DFT results

As2Se3 in the amorphous state, reaction As-As + H2O → As-OH + H-As of one molecule with one As-As bond, at one 2.48 Å bond picked as typical, with the attacked As bonded to 2 Se and 1 As, and the leaving As to 2 Se and 1 As at angles of 87° and 88° to the bond, in the product / r2SCAN+rVV10 (remark: a learned potential made the glass) / distance from the attacked As to the leaving As: 3.70 Å / distance from the attacked As to the molecule's O: 1.82 Å / distance from the molecule's O to the transferred H: 4.53 Å / distance from the leaving As to the transferred H: 1.54 Å